Q: What does BEEF-vdW on rev-vdW-DF2 geometries give for an ordered monolayer of the thiol C11H22S (R-SH → RS* + H*, R = undec-10-enyl, H* on a surface anion) on bare GaN(10-10) (3.04 molecules per nm², 1 per cell) (remark: not checked against measurements)?
A: The SAM formation energy per molecule vs the unfunctionalized surface and gas-phase precursor (negative if exothermic) is -3.10 eV.

Task: estimate the r²SCAN+rVV10 on rev-vdW-DF2 geometries result for an ordered monolayer of the thiol C11H25NS (R-SH → RS* + ½ H2, R = 11-aminoundecyl) on Cu(100) (clean surface) (packing density 4.51 molecules/nm², 2 per supercell) (remark: not checked against measurements; without the metal adatoms that real thiolates bind).
Answer: SAM formation energy per molecule vs the unfunctionalized surface and gas-phase precursor (negative if exothermic) -2.68 eV

Task: estimate the BEEF-vdW on rev-vdW-DF2 geometries result for an ordered monolayer of the thiol C12H26S (R-SH → RS* + H*, R = dodecyl, H* on a surface anion) on uncovered β-Ga₂O₃ (010) surface (packing density 4.37 molecules/nm², 3 per supercell) (remark: not checked against measurements; the uncoated surface has a lower, rebuilt form; includes a rearrangement of the surface).
Answer: SAM formation energy per molecule vs the unfunctionalized surface and gas-phase precursor (negative if exothermic) -2.40 eV

Q: What does optB88-vdW on rev-vdW-DF2 geometries give for an ordered monolayer of the carboxylic acid C7H6O2 (R-COOH → RCOO* + ½ H2, R = phenyl) on clean RuAl(110) surface (packing density 3.19 molecules/nm², 2 per supercell) (remark: not checked against measurements; r2SCAN+rVV10's magnetism here may be an artefact; a carboxylate has bent over, and binds through its carbon too; a ring has leant over, and binds through its carbons)?
A: The SAM formation energy per molecule vs the unfunctionalized surface and gas-phase precursor (negative if exothermic) is -1.83 eV.

Q: What does rev-vdW-DF2 give for an ordered monolayer of the thiol C4H10S (R-SH → RS* + ½ H2, R = butyl) on Nb(110) (clean surface) (packing density 4.34 molecules/nm², 1 per supercell) (remark: not checked against measurements)?
A: The SAM formation energy per molecule vs the unfunctionalized surface and gas-phase precursor (negative if exothermic) is -3.01 eV, the grafting energy per unit area from the vapour onto the ungrafted surface (negative = favourable) is -13.1 eV/nm² and the WF of the uncoated surface is 4.70 eV.

Task: estimate the rev-vdW-DF2 result for an ordered monolayer of the silanetriol C11H26O3Si (O-H* + R-Si(OH)3 → O-Si(OH)2R* + H2O, R = undecyl) on 4H-SiC(0001), with one OH on each top Si atom (packing density 4.07 molecules/nm², 1 per supercell) (remark: not checked against measurements; on the hexagonally stacked one of this polytype's two terraces; the silanes aren't cross-linked).
Answer: SAM formation energy per molecule vs the unfunctionalized surface and gas-phase precursor (negative if exothermic) -1.26 eV and grafting energy per unit area from the vapour onto the ungrafted surface (negative = favourable) -5.1 eV/nm²

Task: estimate the rev-vdW-DF2 result for an ordered monolayer of the amine C8H19N (R-NH2 → RNH2*, R = octyl) on bare CoSi2(111), ending in a Si-Co-Si trilayer (3.28 molecules per nm², 2 per cell) (remark: not checked against measurements).
Answer: SAM formation energy per molecule vs the unfunctionalized surface and gas-phase precursor (negative if exothermic) -1.43 eV, grafting energy per unit area from the vapour onto the ungrafted surface (negative = favourable) -4.7 eV/nm² and WF of the uncoated surface 5.32 eV

Task: estimate the optB88-vdW on rev-vdW-DF2 geometries result for an ordered monolayer of the thiol C6HF5S (R-SH → RS* + ½ H2, R = pentafluorophenyl) on Mo(110) (clean surface) (packing density 2.86 molecules/nm², 1 per supercell) (remark: not checked against measurements; a packing with broken molecules is lower, so the layer may not last).
Answer: SAM formation energy per molecule vs the unfunctionalized surface and gas-phase precursor (negative if exothermic) -2.70 eV

Task: estimate the r²SCAN+rVV10 on rev-vdW-DF2 geometries result for an ordered monolayer of the aminosilane C8H21NSi (O-H* + R-SiMe2(NMe2) → O-SiMe2R* + HNMe2, R = butyl) on hydroxylated rutile SnO2(110), with 4.7 terminal OH and 4.7 bridging OH per nm² (2.33 molecules per nm², 1 per cell) (remark: not checked against measurements; sensitive to the slab's thickness).
Answer: SAM formation energy per molecule vs the unfunctionalized surface and gas-phase precursor (negative if exothermic) -0.98 eV

Q: What does r²SCAN+rVV10 on rev-vdW-DF2 geometries give for an ordered monolayer of the sulfonic acid C8H18O3S (R-SO3H → RSO3* + H*, R = octyl, H* on a surface anion) on bare hexagonal La2O3(0001) (3.74 molecules per nm², 2 per cell) (remark: not checked against measurements; includes a rearrangement of the surface)?
A: The SAM formation energy per molecule vs the unfunctionalized surface and gas-phase precursor (negative if exothermic) is -3.44 eV.

Task: estimate the r²SCAN+rVV10 on rev-vdW-DF2 geometries result for an ordered monolayer of the phosphonic acid C18H39O3P (R-PO(OH)2 → RPO3H* + ½ H2, R = octadecyl) on bare NiAl(110) (3.46 molecules per nm², 2 per cell) (remark: not checked against measurements).
Answer: SAM formation energy per molecule vs the unfunctionalized surface and gas-phase precursor (negative if exothermic) -3.67 eV and WF of the uncoated surface 4.88 eV

Task: estimate the r²SCAN+rVV10 on rev-vdW-DF2 geometries result for an ordered monolayer of the phosphonic acid C6H2F5O3P (R-PO(OH)2 → RPO3H* + ½ H2, R = pentafluorophenyl) on clean TiN(100) surface (packing density 3.2 molecules/nm², 2 per supercell) (remark: not checked against measurements).
Answer: SAM formation energy per molecule vs the unfunctionalized surface and gas-phase precursor (negative if exothermic) -3.85 eV and WF of the uncoated surface 2.79 eV